DFT results

1. bare Si(100), with buckled dimers (p(2×2)), surface Si atom (bonded to 3 Si, and to O of the adsorbate; 0.4 Å below the adsorbate-free surface's top heavy atom) beside intact adsorbed Mo(CO)6, coverage 0.85 per nm²: r²SCAN ΔSCF on r²SCAN+rVV10 geometries (remark: its lab check passed, but had no case like this; at best metastable, as a reacted form is lower) BE(Si 2p3/2) relative to E_vac of the surface prior to adsorption (single-line experimental calibration) 105.30 eV, Si 2p3/2 CLS relative to the substrate component 1.06 eV, initial-state component of the Si 2p3/2 binding energy shift with respect to the substrate line 0.99 eV, final-state term of ΔEB(Si 2p3/2) relative to the substrate peak 0.07 eV
2. α-cristobalite SiO₂(101) surface with 4.9 single silanol groups per nm², surface Si atom (bonded to 3 O, and to O of the adsorbate; 1.8 Å below the adsorbate-free surface's top heavy atom) beside reacted HCHO (turned into CH3O2 (with OH from the slab, on Si)), adsorbed at a surface density of 0.61 × 10¹⁴ per cm²: r²SCAN ΔSCF on r²SCAN+rVV10 geometries (remark: its lab check passed, but had no case like this; other products may be lower) BE(Si 2p3/2) relative to E_vac of the surface prior to adsorption (single-line experimental calibration) 108.55 eV, Si 2p3/2 CLS relative to the substrate component -0.10 eV, initial-state component of the Si 2p3/2 binding energy shift with respect to the substrate line -0.10 eV, final-state term of ΔEB(Si 2p3/2) relative to the substrate peak 0.00 eV